Simulation summary

crystal & space group & functional & ΔH$_{f}$ [eV atom⁻¹] \\
\hline
AgMgAlTe$_{3}$ & Cm & SevenNet-l3i5 (machine-learned potential) & -0.53 \\